{"formula": "tetragonal LaTiIr2Al", "sg": "I-4m2, no. 119", "xc": "DFT (r2SCAN)", "La 5d PDOS at EF (states/eV/La atom)": 0.79, "La 4f PDOS at EF (states/eV/La atom)": 0.091, "Ti 3d PDOS at EF (states/eV/Ti atom)": 0.98, "Ir 5d PDOS at EF (states/eV/Ir atom)": 0.33, "Al 3p PDOS at EF (states/eV/Al atom)": 0.53}
{"formula": "Rb2YZn3F12", "sg": "R-3m", "xc": "DFT (r2SCAN)", "NN Zn–F separation [Å]": 1.93, "NN Y–F separation [Å]": 2.18, "NN Rb–F separation [Å]": 3.13}
{"formula": "orthorhombic Ti4Mo3Ir", "sg": "Pmmm, no. 47", "xc": "DFT (r2SCAN)", "lightness in the CIE L*a*b* color space": 80, "a* value": 0.00, "b* value": 3, "C*": 3}
{"formula": "tetragonal Ti5NbNi4", "sg": "P4/mmm, no. 123", "xc": "DFT (r2SCAN)", "net spin moment [μB/atom]": 0.00}